Calculated properties

Calculations on the reaction Hf-N + NH3 → Hf-NH2 + H-N of one molecule with one Hf-N bond in amorphous Hf2Si2O5N2 (at one 2 Å bond picked as typical, with the attacked Hf bonded to 5 O and 1 N, and the leaving N to 2 Si and 1 Hf at angles of 100° and 139° to the bond, with the molecule beside it, before it reacts) with r2SCAN+rVV10 (remark: a learned potential made the glass; other bonds change too) yield a distance between the attacked Hf and the leaving N of 2.03 Å, a separation between the Hf under attack and the incoming molecule's N of 4.32 Å, a separation of the migrating hydrogen from the molecule-derived nitrogen of 1.04 Å and a separation between the departing nitrogen and the hydrogen being transferred of 2.66 Å.